formula & case & theory & remark & mean ICOHP of the intact back bonds to Ge, Si before the modification (surface Ge bonded to 1 H of the added atoms) [eV] & mean ICOHP of the intact back bonds to Ge, Si after the modification (surface Ge bonded to 1 H of the added atoms) [eV] \\
\hline
H/Si0.5Ge0.5(100)-p(2×2) (buckled dimers) at 4.9 H nm⁻², from the clean surface & cell area 1.23 nm² & r2SCAN+rVV10 & from a provisional projection; one random arrangement of the alloy & -4.77 & -5.16 \\